Computed values

Within DFT-HSE06, wurtzite manganese monoxide is found to have a calculated lowest direct bandgap of 2.01 eV and a crystallographic density Dx of 4.46 g/cm3. In experiments on MnO (manganosite, periclase group, Fm-3m), the density is 5.365 g/cm³.
calcium silicon nitride in Cmce, no. 64 was studied in DFT-HSE06, where its calculated lowest direct bandgap equals 3.42 eV. Experimentally, CaSiN2 (orthorhombic, Pbca) has an optical gap of 4.16 eV (approximate value, diffuse reflection spectrum).
Within DFT-r2SCAN, LaMg3N3 in R-3m, no. 166 is found to have a calculated lowest direct bandgap of 0.06 eV.
Within DFT-HSE06, Sr2PtH2I2 in P-3m1 is found to have a calculated lowest direct bandgap of 2.65 eV.
Within DFT-HSE06, V2TcO7 in Pa-3, no. 205 is found to have a calculated lowest direct bandgap of 1.87 eV, a crystallographic density Dx of 3.24 g/cm3 and an energy relative to competing phases of -48 meV/atom.
Within DFT-HSE06, Cs2Sr(TeO4)(TeO3) in P3m1 is found to have a calculated lowest direct bandgap of 4.38 eV.
Within DFT-HSE06, Mg5CdO6 in C2/m is found to have a calculated lowest direct bandgap of 5.01 eV.
Within r2SCANh, W2O5I2 in C2/m is found to have a calculated lowest direct bandgap of 1.24 eV, a calculated energy gap including spin-orbit interaction of 0.82 eV, a crystallographic density Dx of 6.36 g/cm3 and an energy relative to competing phases of 18 meV/atom.
CdTeS3 in P2_1/c, no. 14 was studied in DFT-HSE06, where its calculated lowest direct bandgap equals 2.76 eV and its calculated energy gap including spin-orbit interaction equals 2.64 eV.
Gd2NF3 in Ibam, no. 72 was studied in DFT-HSE06, where its calculated lowest direct bandgap equals 4.14 eV.
Within DFT-HSE06, Mg6CrO7 in C2/m, no. 12 is found to have a calculated lowest direct bandgap of 4.47 eV.
Within DFT-r2SCAN, K3Ni3Ta3SiO17 in P3m1, no. 156 is found to have a calculated lowest direct bandgap of 1.31 eV.
CrRh3O6 in P2_1/c, no. 14 was studied in DFT-HSE06, where its calculated lowest direct bandgap equals 2.69 eV and its crystallographic density Dx equals 7.42 g/cm3.
Ag4WO5 in P42_12, no. 90 was studied in DFT-HSE06, where its calculated lowest direct bandgap equals 2.46 eV, its calculated energy gap including spin-orbit interaction equals 2.42 eV, its crystallographic density Dx equals 7.41 g/cm3 and its energy relative to competing phases equals 16 meV/atom.
NiCoMnMo4B7N7SeS7Cl6 in P3 was studied in DFT-HSE06, where its calculated lowest direct bandgap equals 1.31 eV.
MnSc2HfSe6 in R3, no. 146 was studied in r2SCAN+rVV10, where its calculated lowest direct bandgap equals 1.51 eV.
Within DFT-HSE06, NaCuVF7 in C2/c, no. 15 is found to have a calculated lowest direct bandgap of 3.63 eV, a crystallographic density Dx of 3.08 g/cm3 and an energy relative to competing phases of -1 meV/atom.
Within r2SCAN+rVV10, La2ZnNiS5 in Pnma is found to have a calculated lowest direct bandgap of 0.88 eV.
Within DFT-HSE06, Rb2CuPd2S4 in Cmcm, no. 63 is found to have a calculated lowest direct bandgap of 1.37 eV.
Within r2SCAN+U+rVV10, VAsO4F in P2/c, no. 13 is found to have a calculated lowest direct bandgap of 0.50 eV.
Within DFT-HSE06, V2ReO7 in Pa-3, no. 205 is found to have a calculated lowest direct bandgap of 1.02 eV, a crystallographic density Dx of 4.12 g/cm3 and an energy relative to competing phases of 26 meV/atom.
Within DFT-r2SCAN, Ga2Si2O7 in P-31m, no. 162 (NM calculation) is found to have a calculated lowest direct bandgap of 5.24 eV.
Within DFT-HSE06, K3RuO3 in P4_2/mnm, no. 136 is found to have a calculated lowest direct bandgap of 3.11 eV.
HoGaBr6 in P-1, no. 2 was studied in r2SCAN+rVV10 (remark: 4f levels left out), where its calculated lowest direct bandgap equals 3.86 eV.
Within DFT-HSE06, BaClF5 in I4/mcm, no. 140 is found to have a calculated lowest direct bandgap of 4.05 eV.
Within DFT-r2SCAN, AlRhZrO5 in P2_1/c, no. 14 is found to have a calculated lowest direct bandgap of 1.80 eV.
Within r2SCANh, NaGaS2 in I-42d, no. 122 is found to have a calculated lowest direct bandgap of 3.92 eV, a calculated energy gap including spin-orbit interaction of 3.92 eV, a crystallographic density Dx of 2.86 g/cm3 and an energy relative to competing phases of -34 meV/atom.
Li2BaMn4N4 in I4/mmm, no. 139 was studied in DFT-HSE06, where its calculated lowest direct bandgap equals 1.27 eV.
Cu4CrTiO6 in Cm, no. 8 was studied in r2SCAN+U, where its calculated lowest direct bandgap equals 1.01 eV.
Within r2SCAN+rVV10, Sc2O2(SeO3) in P-1, no. 2 (NM calculation) is found to have a calculated lowest direct bandgap of 3.95 eV.
Within DFT-HSE06, cryolite-type Na3CuF6 in P2_1/c, no. 14 is found to have a calculated lowest direct bandgap of 4.45 eV.
WS4 in P-1, no. 2 was studied in r2SCAN+rVV10, where its calculated lowest direct bandgap equals 1.56 eV.